{"formula": "VGaY2O7", "sg": "Cm", "case": "uniaxial [010] strain of -1.5%", "xc": "GGA-PBEsol", "longest V bond length in the first coordination shell [Å]": 1.741, "mean lateral strain ε_lat [%]": 0.548}
{"formula": "Magnéli phase V5O9", "case": "biaxial ε∥ = +2.4%, (001) plane", "xc": "GGA-PBEsol", "longest V bond length in the first coordination shell [Å]": 2.121, "strain perpendicular to the (001) plane [%]": -1.889}
{"formula": "ScZrTaV", "sg": "Pmm2", "case": "+2.25% biaxial strain in the (001) plane", "xc": "GGA-PBEsol", "longest V bond length in the first coordination shell [Å]": 3.435, "strain perpendicular to the (001) plane [%]": -2.234}
{"formula": "TaVO4", "sg": "Cmmm", "case": "uniaxial [001] strain of -1.2%", "xc": "GGA-PBE", "longest V bond length in the first coordination shell [Å]": 2.052, "mean lateral strain ε_lat [%]": 0.365}
{"formula": "Sn2Mn3V3", "sg": "Pm", "case": "uniaxial [010] strain of +2%", "xc": "GGA-PBEsol", "remark": "doubtful", "longest V bond length in the first coordination shell [Å]": 3.033, "mean lateral strain ε_lat [%]": -0.540}
{"formula": "VWO4", "sg": "Cmmm", "case": "uniaxial [100] strain of +2.4%", "xc": "GGA-PBE", "longest V bond length in the first coordination shell [Å]": 2.016, "mean lateral strain ε_lat [%]": -0.446}
{"formula": "Li3VO4", "sg": "Pmn21", "case": "-1.6% uniaxial strain along [010]", "xc": "GGA-PBE", "longest V bond length in the first coordination shell [Å]": 1.732, "mean lateral strain ε_lat [%]": 0.471}
{"formula": "Zr2WVO8", "sg": "Cmmm", "case": "-0.5% biaxial strain in the (001) plane", "xc": "r²SCAN", "longest V bond length in the first coordination shell [Å]": 2.154, "strain perpendicular to the (001) plane [%]": 0.356}
{"formula": "Pb2SbVO6", "sg": "Amm2", "case": "+0.75% biaxial strain in the (100) plane", "xc": "GGA-PBE", "longest V bond length in the first coordination shell [Å]": 1.769, "strain perpendicular to the (100) plane [%]": -0.284}
{"formula": "Nb2VN3", "sg": "Cm", "case": "+2% uniaxial strain along [001]", "xc": "GGA-PBE", "longest V bond length in the first coordination shell [Å]": 2.212, "mean lateral strain ε_lat [%]": -0.448}
{"formula": "V2ZnO6", "sg": "C2/m", "case": "biaxial ε∥ = +1.6%, (100) plane", "xc": "GGA-PBE", "remark": "doubtful: this method may have relaxed the cell to another structure than the given one", "longest V bond length in the first coordination shell [Å]": 2.050, "strain perpendicular to the (100) plane [%]": -1.146}
{"formula": "V2Hf2Si3Ge", "sg": "Pm", "case": "biaxial ε∥ = +1.6%, (001) plane", "xc": "r²SCAN", "longest V bond length in the first coordination shell [Å]": 2.911, "strain perpendicular to the (001) plane [%]": -1.587}
{"formula": "VHf2NbC4", "sg": "Pmmm", "xc": "r²SCAN", "longest V bond length in the first coordination shell [Å]": 2.239}
{"formula": "VMoW2S8", "sg": "Pmm2", "case": "biaxial ε∥ = -3%, (010) plane", "xc": "PBE+D3(BJ)", "longest V bond length in the first coordination shell [Å]": 2.346, "strain perpendicular to the (010) plane [%]": 1.067}
{"formula": "VTiTa2C4", "sg": "C2/m", "case": "uniaxial [010] strain of -1%", "xc": "GGA-PBEsol", "longest V bond length in the first coordination shell [Å]": 2.135, "mean lateral strain ε_lat [%]": 0.238}
{"formula": "ReVHf", "sg": "Imma", "case": "uniaxial [100] strain of -1%", "xc": "GGA-PBEsol", "longest V bond length in the first coordination shell [Å]": 2.584, "mean lateral strain ε_lat [%]": 0.322}
{"formula": "V2H", "sg": "C222", "case": "-1.6% biaxial strain in the (100) plane", "xc": "r²SCAN", "longest V bond length in the first coordination shell [Å]": 1.760, "strain perpendicular to the (100) plane [%]": 1.567}
{"formula": "V2TiZrO8", "sg": "C222", "case": "uniaxial [100] strain of -0.5%", "xc": "GGA-PBEsol", "longest V bond length in the first coordination shell [Å]": 1.933, "mean lateral strain ε_lat [%]": 0.216}
{"formula": "VAlAg4O6", "sg": "F222", "case": "uniaxial [010] strain of +1%", "xc": "GGA-PBE", "longest V bond length in the first coordination shell [Å]": 2.017, "mean lateral strain ε_lat [%]": -0.266}
{"formula": "α-TeVO4", "case": "uniaxial [100] strain of +1.5%", "xc": "GGA-PBE", "longest V bond length in the first coordination shell [Å]": 2.085, "mean lateral strain ε_lat [%]": -0.259}
{"formula": "VScSi2", "sg": "Pmma", "xc": "GGA-PBE", "longest V bond length in the first coordination shell [Å]": 2.620}
{"formula": "VTi3O8", "sg": "Cmmm", "case": "biaxial ε∥ = +1.2%, (001) plane", "xc": "GGA-PBEsol", "longest V bond length in the first coordination shell [Å]": 1.966, "strain perpendicular to the (001) plane [%]": -0.757}
{"formula": "V3MoO8", "sg": "C2/m", "case": "biaxial ε∥ = +1.5%, (001) plane", "xc": "r²SCAN", "longest V bond length in the first coordination shell [Å]": 1.998, "strain perpendicular to the (001) plane [%]": -1.799}
{"formula": "VOCl", "sg": "Pmmn", "case": "+0.75% biaxial strain in the (001) plane", "xc": "r²SCAN+D3(BJ)", "longest V bond length in the first coordination shell [Å]": 2.372, "strain perpendicular to the (001) plane [%]": -0.756}
{"formula": "V2GeO4F2", "sg": "Pnma", "xc": "r²SCAN", "longest V bond length in the first coordination shell [Å]": 2.016}
{"formula": "V4BiAgO12", "sg": "P-1", "case": "uniaxial [010] strain of +1.5%", "xc": "GGA-PBE", "longest V bond length in the first coordination shell [Å]": 2.015, "mean lateral strain ε_lat [%]": -0.545}
{"formula": "VTa3O10", "sg": "Pm", "case": "uniaxial [100] strain of -1%", "xc": "r²SCAN", "longest V bond length in the first coordination shell [Å]": 1.745, "mean lateral strain ε_lat [%]": 0.213}
{"formula": "VLi2Se2", "sg": "Fmm2", "xc": "GGA-PBEsol", "longest V bond length in the first coordination shell [Å]": 2.503}
{"formula": "VTi3Si2Ge2", "sg": "Pmmm", "xc": "r²SCAN", "longest V bond length in the first coordination shell [Å]": 2.886}
{"formula": "V2TiHfN4", "sg": "P2/m", "case": "biaxial ε∥ = +3%, (001) plane", "xc": "GGA-PBEsol", "longest V bond length in the first coordination shell [Å]": 2.130, "strain perpendicular to the (001) plane [%]": -2.417}
{"formula": "VTaS5", "sg": "Pmm2", "xc": "DFT-LDA", "longest V bond length in the first coordination shell [Å]": 2.484}
{"formula": "SnV2Ge", "sg": "Pmmm", "case": "P = 12 GPa", "xc": "GGA-PBEsol", "longest V bond length in the first coordination shell [Å]": 2.953, "relative change in volume ΔV/V0 [%]": -7.057}